Q: What does MACE-MPA-0 (machine-learned potential) give for InLi2Na3O4 (C2, No. 5) (remark: doubtful: the cell and its end members may not have kept one structure)?
A: The energy relative to the composition-weighted average of Li5InO4 and Na5InO4 in their C2/m forms is 60.39 meV atom⁻¹.